| compound | space group | system | measured | theory | remark | result |
|---|---|---|---|---|---|---|
| C4H8N10S8 | #2 | - | - | BLYP+D3 | - | average volume per atom 14 Å3/atom |
| Ge1 Ta1 | #65 | - | - | mBEEF | - | average volume per atom 18 Å3/atom |
| MnP-type vanadium monosulfide | - | -1.6% uniaxial deformation along [100] | - | LDA | - | DOS within ~0.2 eV of E_F 0.925 states/eV per atom |
| Li1 Ni5 P1 | #123 | +3% uniaxial deformation along [110] | - | r2SCAN | - | DOS within ~0.2 eV of E_F 0.845 states/eV per atom; spin polarisation of the electronic states near the Fermi level -57.67 %; highest spin magnetic moment among all atomic sites 0.505 μ_B; elastic strain energy 5.489 meV atom⁻¹; uniaxial tensile stress (negative in compression) 5.074 GPa |
| SnZr3Se6Te2 | P3m1 | at 4.5 GPa | - | N12-SX | - | DOS within ~0.4 eV of E_F 0.147 states/eV per atom |
| Mo1 O8 V2 | #35 | - | - | HSE06 | - | computed lowest direct band-gap energy E_dir 2.558 eV |
| Cu4 Ge1 Sn1 Te6 | #8 | - | - | HSE06 | - | computed energy gap 0.0 eV |
| Al1 Au2 Ba1 Sn1 | #129 | 1 GPa | - | PBEsol | - | average volume per atom 24 Å3/atom |
| SrHfO3 | R-3c | - | SrHfO3 (cubic perovskite, Pm-3m): band gap = 6.1 eV | DD-RSH-CAM | - | computed energy gap 6.9 eV |
| Br2 Li5 N1 | #71 | - | - | PBEsol+D3(BJ) | - | average electron effective mass 0.34 m₀ |
| Ag3 Cu1 Sr4 Zn2 | #8 | - | - | r2SCAN | - | average volume per atom 27 Å3/atom |
| Na2LiCa6N3Se3 | C2/m | +3% biaxial strain in the (100) plane, other dimensions held | - | r2SCAN | - | elastic strain energy 15.90 meV atom⁻¹; average in-plane normal stress (+ tensile, − compressive) 4.085 GPa |
| Cl1 Li4 N1 | #166 | - | - | PBEsol | - | low-frequency dielectric constant 9 |
| Co1 Ir1 O8 Sb2 | #2 | biaxial ε_∥ = -1.5%, (010) plane | - | PBEsol+DMFT | - | computed energy gap 0.0 eV |
| NbTaS2Se2 | C2/m | - | - | rev-vdW-DF2 | - | DOS within ~0.2 eV of E_F 0.542 states/eV per atom |
| Bi1 Ca2 O6 Pb1 | #146 | biaxial ε_∥ = -1%, (10-10) plane | - | r2SCAN | - | DOS within ~0.2 eV of E_F 0.188 states/eV per atom; elastic strain energy 1.811 meV atom⁻¹; average in-plane normal stress (+ tensile, − compressive) -1.752 GPa |
| Nb1 P2 Si2 Ta1 | #6 | - | - | optB86b-vdW | - | DOS within ~0.4 eV of E_F 0.450 states/eV per atom |
| O1 S3 W6 | #38 | - | - | HSE06 | doubtful: it includes the strain energy of another functional's geometry | E_form -0.1 eV atom⁻¹ |
| Be4 Mg1 S1 Se4 | #160 | +3% biaxial (10-10) strain at constant perpendicular cell length | - | PBEsol | - | hole effective mass m_h* harmonically averaged over directions 0.568 m₀; elastic strain energy 16.95 meV atom⁻¹; average in-plane normal stress (+ tensile, − compressive) 4.801 GPa |
| Hf1 Sb1 V1 | #139 | - | - | HISS+SOC | - | computed energy gap 0.0 eV |
| As2 Ge1 Te4 | #160 | R3m ordering, 30% unlike pairs | - | r²SCAN+rVV10 | - | E_form 0.0 eV atom⁻¹ |
| Ag2 Mn3 Rh1 | #38 | - | - | HSE06 | not the ground state | DOS within ~0.2 eV of E_F 0.390 states/eV per atom; spin polarisation of the electronic states near the Fermi level -27.66 %; highest spin magnetic moment among all atomic sites 4.460 μ_B |
| C1 Ge3 Pb4 | #156 | - | - | LDA | doubtful: it includes the strain energy of another functional's geometry | E_form 0.6 eV atom⁻¹ |
| Zr5Tl | Cmmm | - | - | RPA@r²SCAN | - | E_form -0.1 eV atom⁻¹ |
| Si5S6 | C2/m | - | - | r2SCAN | - | average distance from the S site to its 5 nearest neighbors 2.537 Å |
| Pb7 Sn1 Te8 | #225 | - | - | PBEsol | - | longitudinal wave velocity of the polycrystalline aggregate 3.184 km/s; transverse sound velocity v_t of the polycrystalline aggregate 1.850 km/s; Debye temperature Θ_D from the average sound velocity 190.2 K |
| Cs1 I6 V1 | #216 | - | - | r2SCAN | - | mass density 4.377 g/cm³; average nearest-neighbor distance ⟨d_NN⟩ 2.874 Å; unit-cell edge length a 11.28 Å; mean first-shell distance at the I site 2.715 Å |
| Br6 Nb1 Rb2 | #12 | - | - | PBEsol+DMFT | - | highest long-lived on-site d-electron moment in the paramagnetic (PM) phase 0.929 μ_B; highest instantaneous on-site magnetic moment of the d electrons 1.669 μ_B |
| Co1 H6 Na1 Zn1 | #149 | - | - | HSE06 | - | computed lowest direct band-gap energy E_dir 3.516 eV |
| As4 Ga1 In7 Sb4 | #6 | - | - | SG4 | doubtful: it includes the strain energy of another functional's geometry | E_form -0.1 eV atom⁻¹ |
| Bi1 Cu1 In2 Se2 | #119 | - | - | r²SCAN+SOC | - | E_form -0.3 eV atom⁻¹ |
| ZnMgSe2 | Pmc21 | - | - | HSE06 | - | average volume per atom 25 Å3/atom |